First-principles data

Calculations on the (0001) face of Ni<sub>3</sub>Cu<sub>2</sub>Al intermetallic [P-3m1] (18.5 Å thick film) with r2SCAN+rVV10 yield a work function of 5.03 eV.